Ru on Al's site in MgAl2O4 spinel in Fd-3m was studied in r2SCAN, where its closest ruthenium–oxygen distance, charge state +2 equals 1.95 Å, its displacement of Ru from the lattice site in charge state +2 equals 0.00 Å, its closest ruthenium–oxygen distance, charge state +1 equals 1.97 Å, its displacement of Ru from the lattice site in charge state +1 equals 0.01 Å, its closest ruthenium–oxygen distance, charge state 0 equals 2.05 Å and its displacement of Ru from the lattice site in charge state 0 equals 0.01 Å.
Within r2SCAN, Ru_Ba in tetragonal perovskite barium titanate (remark: the perfect host is probably unstable at 0 K; this charge state isn't settled) is found to have a closest ruthenium–oxygen distance, charge state +6 of 1.62 Å and a displacement of Ru from the lattice site in charge state +6 of 1.07 Å.